{"compound": "VNbBaO6", "space_group": "P3", "method": "DFT-r2SCAN", "isochoric specific heat at 298 K [J/(g K)]": 0.447}
{"compound": "ScCu2O4", "space_group": "C2/c", "system": "T/K = 300", "method": "DFT-r2SCAN", "lattice thermal conductivity within one 100 nm grain (a) [W/(m K)]": 9.1, "lattice thermal conductivity within one 100 nm grain (b) [W/(m K)]": 7.7, "lattice thermal conductivity within one 100 nm grain (c) [W/(m K)]": 9.3}
{"compound": "CuY2B4O10", "space_group": "P21/c", "method": "DFT-r2SCAN", "energy of formation [eV per atom]": -2.8}
{"compound": "Zn2CdMg2Te5", "space_group": "I-4m2", "system": "T/K = 300", "method": "r²SCAN+rVV10", "lattice thermal conductivity [W/(m K)]": 5.6, "isotopically pure lattice thermal conductivity [W/(m K)]": 5.8, "lattice thermal conductivity in 100 nm grains [W/(m K)]": 3.0, "lattice thermal diffusivity [mm²/s]": 4.5, "isochoric heat capacity [MJ/(m³ K)]": 1.26, "heat capacity weighted anharmonic linewidth percent of frequency": 1.2}